Simulation summary

Crystal & System & Method & Remark & Hill bulk modulus, BH [GPa] & Hill shear modulus, GH [GPa] \\
\hline
polar orthorhombic (Pca21) HfO2 with Sc on 6.25% of the cation sites and compensating vacancies on 1.56% of the O sites & stress-free, one quasi-random Hf30Sc2O63 cell & HSE06 & not checked against measurements & 216 & 112 \\
tetragonal (P42/nmc) Hf0.5Zr0.5O2 with La on 3.12% of the cation sites and Ta on 3.12% of the cation sites & stress-free, one quasi-random Hf15Zr15LaTaO64 cell & r2SCAN+rVV10 & not checked against measurements & 193 & 56 \\
Al,V-codoped polar orthorhombic HfO2 (Pca2₁) with 6.25% Al and 6.25% V on the cation sites & stress-free, Hf28Al2V2O64 SQS supercell, one configuration & LDA & not checked against measurements; uncertain, as one strain is very soft & 205 & 102 \\
Sn-doped t-ZrO2 (P42/nmc, 25% Sn on cation sites) & stress-free, Zr24Sn8O64 SQS supercell, one configuration & r2SCAN+rVV10 & not checked against measurements; the tetragonal cell is distorted, and is tetragonal only on average & 172 & 67 \\
polar orthorhombic (Pca21) HfO2 with Te on 12.5% of the cation sites & stress-free, one quasi-random Hf28Te4O64 cell & LDA & not checked against measurements & 222 & 110 \\
polar orthorhombic (Pca21) ZrO2 with Sn on 3.12% of the cation sites and uncompensated vacancies on 1.56% of the O sites & stress-free, one quasi-random Zr31SnO63 cell & PBEsol & not checked against measurements & 194 & 98 \\
polar orthorhombic (Pca21) Hf0.5Zr0.5O2 with Al on 3.12% of the cation sites and F on 1.56% of the anion sites & stress-free, one quasi-random Zr16Hf15AlO63F cell & r2SCAN+rVV10 & not checked against measurements & 212 & 110 \\
tetragonal ZrO2 in P42/nmc with non-compensating O vacancies at 6.25% of the O sites & Zr32O60 supercell, cell shape and volume relaxed to zero stress & r2SCAN+rVV10 & not checked against measurements & 194 & 77 \\